DFT results

Ti4Fe in I4/m
functional: DFT-HSE06
calculated electronic band gap: 0.00 eV

Ba2Rh in Fm-3m
functional: PET-OMat-S (machine-learned potential)
lowest Γ-point phonon frequency excluding acoustic modes (imaginary reported as negative): 73.50 cm^-1

NiAlGe in F-43m
functional: DFT-PBEsol
average volume per atom: 14.5 Å3/atom

TiTaZn4 in P4/mmm, on the lattice of TiVZn4
functional: DFT-r2SCAN
ρ × λ parallel to the c axis: 20.83 10⁻¹⁶ Ω m²

Co4HfNbSi4 in Cmmm
functional: r2SCAN-L
density of electronic states g(E) within roughly 0.4 eV on either side of the Fermi level: 0.546 states/eV per atom
mixing energy relative to Co2HfSi2 and Co2NbSi2 in the I4/mmm structure: 2.215 meV per atom

Cu3Zr2TiN6 in C2/m
functional: DFT-r2SCAN
average volume per atom: 11.0 Å3/atom

SbNSe in P21/c
functional: HSE06+D3(BJ)
remark: doubtful: the cell isn't fully relaxed
hole effective mass mh* harmonically averaged over directions: 0.343 mₑ
G_VRH: 5.55 GPa
modulus of elasticity (Hill average): 13.79 GPa
ω_max(Γ) of the simulation cell: 2457 cm^-1
Poisson's ratio (Voigt–Reuss–Hill average): 0.243

Al3GaSi2O10 in Pnn2
functional: DFT-r2SCAN
volumetric mass density: 3.486 g/cm³
avg. NN distance rNN: 1.706 Å
a-axis lattice constant: 7.823 Å
unit-cell edge length b: 7.945 Å
lattice constant c: 5.623 Å
average distance d_avg from Al to the 5 nearest atoms: 1.863 Å

BeMn3Se4 in Cm
functional: DFT-PBEsol
hole effective mass mh* harmonically averaged over directions: 1.786 mₑ
G_VRH: 16.03 GPa
modulus of elasticity (Hill average): 43.69 GPa
ω_max(Γ) of the simulation cell: 490.5 cm^-1
largest on-site spin moment: 3.981 Bohr magnetons
Poisson's ratio (Voigt–Reuss–Hill average): 0.362

NbRuNiAl in I-4m2
functional: DFT (LDA)
density of electronic states g(E) within roughly 0.2 eV on either side of the Fermi level: 0.692 states/eV per atom
average Fermi velocity: 2.382 10⁵ m/s

Zn2Cd2Se3Te in Pm
functional: DFT-r2SCAN
ΔEf: -0.68 eV atom⁻¹

MgLa2SiO6 in R-3
functional: PET-OMat-S (machine-learned potential)
G_VRH: 97.99 GPa
modulus of elasticity (Hill average): 244.1 GPa
C11: 284.4 GPa
C12: 93.24 GPa
C13: 91.31 GPa
C33: 318.7 GPa

HfNbCu in P4/nmm
functional: DFT-PBEsol
density of electronic states g(E) within roughly 0.2 eV on either side of the Fermi level: 0.796 states/eV per atom
G_VRH: 58.98 GPa
modulus of elasticity (Hill average): 156.5 GPa
C11: 214.8 GPa
C12: 109.6 GPa
C13: 117.1 GPa

GaBiO4 in Cmmm, +4.5% shear strain between [100] and [001]
functional: BEEF-vdW
remark: without LO-TO splitting
top zone-centre optical mode: 640 cm^-1

KBeP in P-6m2
functional: PET-MAD-S 1.6+D3(BJ) (machine-learned potential)
average volume per atom: 20.3 Å3/atom

CaTl2Te4 in Cccm
functional: DFT-PBEsol
lowest Γ-point phonon frequency excluding acoustic modes (imaginary reported as negative): 12.19 cm^-1